Calculated properties

Crystal	Symmetry	System	Theory	Remark	Result
bare Si(100), with buckled dimers (p(2×2))	-	Cl atom (bonded to Si of the surface; one of 2 alike) of reacted ZrCl4 (split into Cl2Zr (on Si) and 2 × Cl (on Si)), coverage 0.85 per nm²	PBEsol ΔSCF on r2SCAN+rVV10 geometries	not checked against measurements; other products may be lower	Cl 2p3/2 XPS chemical shift referenced to the Cl atom bonded to Zr in the free ZrCl4 molecule -2.16 eV
vacuum-separated ZrO2 (101) slab containing 8 cation planes and constructed from the nonpolar orthorhombic structure (space group Pbcn)	-	indexed on a 5.0 × 5.6 × 5.2 Å cell, with 2 H2O taken up on each face per 41 Å² cell	one-shot HSE06 on r2SCAN+rVV10 orbitals and geometries	not checked against measurements	parent-crystal ΔE vs. bulk monoclinic (P21/c) 108.6 meV per cation
dissociative attachment process e + NbO2F → O⁻ + NbOF in the gas phase	-	-	ωB97M-V//ωB97X-D3(BJ)	not checked against measurements	thermochemical threshold at 0 K 5.21 eV
Zr5Sn3P	P6_3/mcm, no. 193	r2SCAN structure	r2SCAN + Boltzmann transport with a constant mean free path	this method missed its lab check	Hall carrier concentration nH at 295 K (from the magnitude of the mean RH) 0.945 ×10²² cm⁻³; Hall mobility per nm of mean free path at 295 K 2.66 cm2/V·s
SiO2-on-Si3N4 structure (model no. 2)	-	N atom (bonded to 1 H at 1.01 Å and 2 Si at 1.72 to 1.74 Å; 3.6 Å into the amorphous Si3N4 from the interface) in a stack	r2SCAN ΔSCF on HSE06 geometries	atoms' shifts narrowly missed their lab check; one small model of the interface	N 1s XPS peak shift towards higher binding energy from the average position inside the amorphous Si3N4 0.26 eV
surface reaction N2H4* + O* ⟶ NH2NH* + OH* on the Ru(10-15) slab	-	-	harmonic transition-state theory on optB88-vdW//rev-vdW-DF2	the same calculation in rev-vdW-DF2 missed its lab check on barriers; the barrier may be too low, as DFT didn't follow the whole path	log₁₀(k1/s⁻¹), forward step, per site with θ = 1 for each adsorbed reactant, T = 200 °C 6.5; log₁₀(k1/s⁻¹), forward step, per site with θ = 1 for each adsorbed reactant, T = 300 °C 7.5; log₁₀(k1/s⁻¹), forward step, per site with θ = 1 for each adsorbed reactant, T = 400 °C 8.2; log10 of the reverse rate constant in s⁻¹ at 300 °C, per site at unit coverages 6.3
gaseous Rh(CO)(NH3)⁺	-	triplet, cation of: ammine(carbonyl)rhodium	ωB97M-V//ωB97X-D3(BJ)	the singlet is spin-contaminated, so the true gap may differ much; a ground state's spin is unsure	electronic energy difference (singlet minus triplet) 0.13 eV
bare Mo(110)	-	reaction MoCp2H2 → MoH(C5H5)2* + H* (MoCp2H2 = bis(cyclopentadienyl)dihydridomolybdenum) at a full inhibitor layer of bis(dimethylamino)dimethylsilane (bound by SiMe2(NMe2)2 → SiC6H17N2* + ½ H2; 2.0 per nm²), less one molecule per cell,, 1.54 nm² cell	r2SCAN+rVV10	-	d_short(Mo-H) of the reacting pairs at the TS 1.81 Å; reacting Mo-H distance at the transition state (longer of two) 2.56 Å; reacting Mo–Mo distance in the transition state 2.76 Å